First-principles data

* La2ScTi in Pmm2: SCAN mean density of states in a window of roughly ±0.2 eV centred on E_F 1.367 states/eV per atom, mean Fermi speed 1.794 10⁵ m/s